According to HSE06, as a correction to r2SCAN+rVV10, rhombohedral HgOS (0001) in No. 166 (remark: the crystal distorts in a learned potential) has an ionisation energy by HSE06 of 8.05 eV and an electron affinity by HSE06 of 5.12 eV.

At the HSE06, as a correction to r2SCAN+rVV10 level, monoclinic V<sub>2</sub>O<sub>5</sub>·3H<sub>2</sub>O (001) in No. 5 shows an ionisation energy by HSE06 of 9.70 eV.

At the HSE06, as a correction to r2SCAN+rVV10 level, orthorhombic NaLi<sub>5</sub>MgTe<sub>4</sub> (201) in No. 59 (against: InP) shows an ionisation energy by HSE06 of 4.97 eV and an electron affinity by HSE06 of 1.60 eV.

According to HSE06, as a correction to r2SCAN, orthorhombic GdGaO<sub>3</sub> (010) in No. 62 (against: GaN) (remark: about 0.7 eV less on a face of like energy) has an ionisation energy by HSE06 of 7.69 eV and an electron affinity by HSE06 of 1.98 eV.

According to HSE06, as a correction to r2SCAN+rVV10, trigonal ordered CdSe<sub>0.8</sub>S<sub>0.2</sub> (10-10) in No. 156 has an ionisation energy by HSE06 of 6.29 eV and an electron affinity by HSE06 at the most stable face of 4.66 eV.

At the HSE06, as a correction to r2SCAN+rVV10 level, monoclinic Li<sub>2</sub>TiSnO<sub>2</sub>(AsO<sub>4</sub>)<sub>2</sub> (001) in No. 11 (against: Si) (remark: from the mean of two faces 0.6 eV apart; about 1.2 eV more on a face of like energy) shows an ionisation energy by HSE06 of 7.85 eV and an electron affinity by HSE06 of 3.11 eV.